Computed values

| Formula | Space group | System | Functional | Remark | Energy measured from that of the C2 ordering with an unlike-pair fraction of 67% [meV atom⁻¹] |
|---|---|---|---|---|---|
| ZnHgAs2P2 | C2 | C2 order with 50% unlike pairs | hybrid DFT (HSE06) | doubtful: it includes the strain energy of another functional's geometry | 5.381 |
| As$_{2}$GeMg$_{2}$P$_{2}$Si | #5 | C2-type order, 50% pairs of dissimilar atoms | MS1 | doubtful: it includes the strain energy of another functional's geometry | 0.942 |